{"compound": "MnSe (manganese selenide)", "space_group": "P63/mmc, no. 194", "method": "r2SCAN meta-GGA", "remark": "not the ground state; doubtful: it relaxed to a cell whose proportions differ from the given one's by over 8%", "single-crystal elastic constant C44 [GPa]": 23.88, "maximum atom-resolved spin moment [μB]": 4.492, "Hill-averaged Poisson ratio": 0.322, "longitudinal sound velocity vl (polycrystalline) [km s⁻¹]": 4.575, "vt (polycrystal) [km s⁻¹]": 2.343, "θD^el [K]": 285.0, "measured": "MnSe (cubic, Fm-3m): Debye temperature = 360 K"}
{"compound": "BeCd3Te3S", "space_group": "R3m, no. 160", "method": "PET-OMAD-S (machine-learned potential)", "mean atomic volume [Å³ per atom]": 28.3}
{"compound": "ScZr2Au3Al3", "space_group": "Amm2", "system": "+2% biaxial strain in the (001) plane", "method": "DFT-LDA", "theoretical electronic band gap [eV]": 0.00}
{"compound": "Cu5Zn2Ga", "space_group": "I4/mmm, no. 139", "method": "MACE-MPA-0 (machine-learned potential)", "formation enthalpy [eV per atom]": -0.10}
{"compound": "CsInBr3", "space_group": "R-3, no. 148", "method": "TASK", "theoretical lowest direct bandgap [eV]": 1.809}
{"compound": "RuCo", "space_group": "Pmma, no. 51", "method": "BEEF-vdW", "remark": "doubtful", "lowest Γ-point phonon frequency excluding acoustic modes (imaginary reported as negative) [1/cm]": 141.2}
{"compound": "Ag2Ga2STe3", "space_group": "P1, no. 1", "system": "P1 site ordering, fraction of unlike pairs = 58%", "method": "PET-OMAD-S (machine-learned potential)", "B0 [GPa]": 47}
{"compound": "ordered Zn0.5Cd0.5Se2", "space_group": "P21/c, no. 14", "system": "strained +6.75% in shear between [001] and [010]", "method": "DFT (PBEsol)", "remark": "doubtful", "electron band mass [m0]": 0.29}
{"compound": "C20H17ClN2O4", "space_group": "P1, no. 1", "system": "P = 8 GPa", "method": "MGGAC", "remark": "doubtful", "harmonic mean of the directional hole effective masses [m0]": 2.168}
{"compound": "ScU3Cu8Si8", "space_group": "I4mm, no. 107", "system": "+4.5% equibiaxial strain in (001)", "method": "HSE06 hybrid DFT", "theoretical electronic band gap [eV]": 0.00}
{"compound": "Ca2MnO3", "space_group": "Immm, no. 71", "method": "DD-r2SCANH", "net spin moment [μB/atom]": 0.00}
{"compound": "C3H6CrN2O6", "space_group": "P21/m, no. 11", "method": "r2SCAN+rVV10", "formation enthalpy [eV per atom]": -0.50}